Calculated properties

CdSr2AsSb [Cmc21] by DFT (PBEsol) => volume per atom 30.3 A^3/atom